First-principles data

Task: estimate the harmonic transition-state theory on RPBE//rev-vdW-DF2 result for Mo(cyclo[CCHCHCHCHCH])* ⟶ Mo* + cyclo[CCHCHCHCHCH]* over molybdenum(321) with a preadsorbed C density of 7.2 nm⁻² (periodic surface cell of 1.11 square nanometres) (remark: the surface itself rearranges; the layer rearranges into a higher form than its reference, and a lower one may exist; the barrier may be far too high, as the path may not begin at the reactant's lowest pose).
Answer: log10 of the forward rate constant in s⁻¹ (200 °C) -1.5, log10 of the forward rate constant in s⁻¹ (300 °C) 1.2 and log10 of the forward rate constant in s⁻¹ (400 °C) 3.1

Task: estimate the transition-state theory on rev-vdW-DF2//r²SCAN+rVV10 result for the reaction NH3(g) → NH2* + H* (dissociative adsorption; NH2 goes to the Ga atom and H to the N atom) at two bonded surface atoms (bare Ga and bare N) on bare GaN(10-10) slab with one Mg replacing the nearest like top-layer atom that is not bonded to the active site (1.32 nm² simulation cell) (remark: r2SCAN+rVV10 missed its lab check on barriers).
Answer: log10 of the rate of crossing the barrier in s⁻¹ (from the gas at 1 Torr, per free site, 1100 °C) 4.7

Q: What does ωB97X-D3(BJ) give for the product complex of the gas-phase protolysis V(N(CH3)2)4 + CH3OH → V(N(CH3)2)3(CH3O) + HN(CH3)2 (multiplicity = 2)?
A: The entropy at 298 K and 1 bar relative to the separated reactants is -158.9 J/(mol K), the total Hirshfeld charge on the first reactant's atoms is 0.09 e and the net spin population on the first reactant's atoms is 0.98.

Task: estimate the rev-vdW-DF2//r²SCAN+rVV10 result for the removal of one surface atom as Ti(g) on initially bare TiN(100), after adsorbing 11.2 S per nm² (0.71 nm² cell) (remark: not checked against measurements; a rebuilt layer, which a real surface needn't reach; an upper bound).
Answer: removal energy (at the easiest site found, with any ligands taken from the surface) 10.68 eV